{"compound": "Y2Sn", "space_group": "P4/nmm", "method": "HSE", "V/N [Å3/atom]": 29}